Computed values

Crystal	Space group	Theory	E_f [eV/atom]
Cd3SeTe2	Imm2, orthorhombic	DFT-PBE	-0.51
In3AsSb2	P3m1	DFT-PBEsol	-0.10